With DFT-HSE06, we obtain for Cu1 F4 Pb1(010) in C2/m (d_slab = 11.5 Å) a magnetization M of 0.2 μB per atom. With optPBE-vdW, we obtain for Co1 Ge4 Ni3 Y2 in P-4m2 a magnetization M of 0.1 μB per atom. With DFT-PBEsol, we obtain for Br5 Cs2 Ni1(100) in I4mm (d_slab = 18.8 Å) a magnetization M of 0.1 μB per atom. Calculations on CsRbPuO2Br4 in Cm with HSE12s yield a magnetization M of 0.2 μB per atom. With PBEsol+SOC, we obtain for Cl2 H2 Mn1 O1 in Pnma a magnetization M of 0.8 μB per atom. With DFT-HSE06, we obtain for Al3 Co2 Mn1(110) in P4/mmm (d_slab = 4.0 Å) a magnetization M of 1.2 μB per atom. Calculations on a (100) film of MoCo2Pt (about 7 Å thick, with Ni for the outermost Co) with DFT-PBEsol yield a magnetization M of 0.2 μB per atom. Calculations on an atomically thin sheet of Fe2 Ga2 S5 in P6_3/mmc (2-layer stack) with DFT-HSE06 (remark: not the ground state) yield a magnetization M of 0.9 μB per atom. With HISS, we obtain for Al1 B2 Fe2(101) in P4/mbm (d_slab = 8.8 Å) a magnetization M of 0.8 μB per atom. With DFT-PBEsol, we obtain for Co2 Fe1 Mn1 Ni6 in P2_1/m a magnetization M of 1.3 μB per atom. With r²SCAN+rVV10, we obtain for As1 Co2 La1 N1(100) in Cmcm (d_slab = 7.5 Å) a magnetization M of 0.5 μB per atom. Calculations on an atomically thin sheet of Pt1 Se6 Sn1 V1 in Cm (2-layer stack) with HSE06+D3(BJ) yield a magnetization M of 0.1 μB per atom.